ZrTi$_2$NbSi$_8$ (space group Amm2, orthorhombic); DFT-PBE; formation energy -0.53 eV atom⁻¹
Cs2NaCoF6 (space group Fm-3m); DFT-PBEsol; formation energy -2.45 eV atom⁻¹